DFT results

SevenNet-l3i5 (machine-learned potential) gives V$_2$PtSi$_2$ (No. 127) a C$_{44}$ of 88.37 GPa, a Voigt-Reuss-Hill Poisson ratio ν$_{VRH}$ of 0.366, a polycrystalline P-wave velocity of 5.688 km/s, a polycrystalline transverse sound velocity of 2.617 km/s and a Debye temperature from elastic wave velocities of 366.8 K.
PET-OMAD-S (machine-learned potential) gives W$_5$Mo$_2$C$_7$ (No. 187) a C$_{44}$ of 251.1 GPa and a Voigt-Reuss-Hill Poisson ratio ν$_{VRH}$ of 0.222.
MACE-MPA-0 (machine-learned potential) predicts that CoAg$_4$Cu$_3$ (No. 156) has a C$_{44}$ of 27.95 GPa and a Voigt-Reuss-Hill Poisson ratio ν$_{VRH}$ of 0.350.
DFT-PBEsol predicts that ordered Cd$_{0.5}$Zn$_{0.5}$GeAs$_2$ (No. 82) has a C$_{44}$ of 44.11 GPa, a Voigt-Reuss-Hill Poisson ratio ν$_{VRH}$ of 0.278, a polycrystalline P-wave velocity of 4.452 km/s, a polycrystalline transverse sound velocity of 2.469 km/s and a Debye temperature from elastic wave velocities of 285.3 K.
DFT (r2SCAN) gives Hf2FePdSb2 (I-42d) a C$_{44}$ of 72.72 GPa, a Voigt-Reuss-Hill Poisson ratio ν$_{VRH}$ of 0.287, a polycrystalline P-wave velocity of 4.734 km/s, a polycrystalline transverse sound velocity of 2.588 km/s and a Debye temperature from elastic wave velocities of 318.1 K.
PET-MAD-S 1.6+D3(BJ) (machine-learned potential) predicts that Na2Li2PbSb2 (R-3m) has a C$_{44}$ of 19.25 GPa, a Voigt-Reuss-Hill Poisson ratio ν$_{VRH}$ of 0.223, a polycrystalline P-wave velocity of 3.427 km/s, a polycrystalline transverse sound velocity of 2.047 km/s and a Debye temperature from elastic wave velocities of 231.2 K.
MACE-MPA-0 (machine-learned potential) gives ScPt$_5$ (No. 191) a C$_{44}$ of 45.62 GPa, a highest Γ-point phonon frequency of the simulation cell of 245.8 cm^-1, a Voigt-Reuss-Hill Poisson ratio ν$_{VRH}$ of 0.361, a polycrystalline P-wave velocity of 4.125 km/s, a polycrystalline transverse sound velocity of 1.926 km/s and a Debye temperature from elastic wave velocities of 246.8 K.
MACE-MPA-0 (machine-learned potential) predicts that BaLa$_2$Co (No. 164) has a C$_{44}$ of 3.67 GPa, a Voigt-Reuss-Hill Poisson ratio ν$_{VRH}$ of 0.396, a polycrystalline P-wave velocity of 2.225 km/s, a polycrystalline transverse sound velocity of 0.925 km/s and a Debye temperature from elastic wave velocities of 93.64 K.
DFT (r2SCAN) predicts that MoMnFeAl (No. 216) has a C$_{44}$ of 143.2 GPa, a Voigt-Reuss-Hill Poisson ratio ν$_{VRH}$ of 0.261, a polycrystalline P-wave velocity of 7.469 km/s, a polycrystalline transverse sound velocity of 4.251 km/s and a Debye temperature from elastic wave velocities of 609.5 K.
MACE-MPA-0 (machine-learned potential) gives KPtO$_6$I (No. 149) a C$_{44}$ of 13.56 GPa, a Voigt-Reuss-Hill Poisson ratio ν$_{VRH}$ of 0.285, a polycrystalline P-wave velocity of 3.900 km/s, a polycrystalline transverse sound velocity of 2.139 km/s and a Debye temperature from elastic wave velocities of 280.6 K.
EAM (force field) gives WPd$_4$ (No. 87) a C$_{44}$ of 58.95 GPa, a Voigt-Reuss-Hill Poisson ratio ν$_{VRH}$ of 0.397, a polycrystalline P-wave velocity of 3.979 km/s, a polycrystalline transverse sound velocity of 1.647 km/s and a Debye temperature from elastic wave velocities of 222.3 K.
DFT-PBEsol gives CaPdBi (F-43m) a C$_{44}$ of 20.49 GPa, a Voigt-Reuss-Hill Poisson ratio ν$_{VRH}$ of 0.327, a polycrystalline P-wave velocity of 3.528 km/s, a polycrystalline transverse sound velocity of 1.788 km/s and a Debye temperature from elastic wave velocities of 204.0 K.
MACE-MPA-0 (machine-learned potential) predicts that In$_3$Sn (No. 139) (remark: doubtful: it relaxed to a cell whose proportions differ from the given one's by over 8%) has a C$_{44}$ of 8.24 GPa and a Voigt-Reuss-Hill Poisson ratio ν$_{VRH}$ of 0.442.
SevenNet-0 (machine-learned potential) gives TlMnSbI$_6$ (No. 149) a C$_{44}$ of 4.27 GPa, a Voigt-Reuss-Hill Poisson ratio ν$_{VRH}$ of 0.354, a polycrystalline P-wave velocity of 1.928 km/s, a polycrystalline transverse sound velocity of 0.915 km/s and a Debye temperature from elastic wave velocities of 86.76 K.
DFT-PBEsol predicts that BSi$_2$As (No. 122) has a C$_{44}$ of 102.3 GPa, a Voigt-Reuss-Hill Poisson ratio ν$_{VRH}$ of 0.201, an empirical Vickers hardness estimate of 12.57 GPa, a polycrystalline P-wave velocity of 7.812 km/s, a polycrystalline transverse sound velocity of 4.779 km/s and a Debye temperature from elastic wave velocities of 621.4 K.
SevenNet-0 (machine-learned potential) predicts that Ga$_2$GeS (No. 122) has a C$_{44}$ of 7.93 GPa, a Voigt-Reuss-Hill Poisson ratio ν$_{VRH}$ of 0.408, a polycrystalline P-wave velocity of 3.454 km/s, a polycrystalline transverse sound velocity of 1.361 km/s and a Debye temperature from elastic wave velocities of 161.7 K.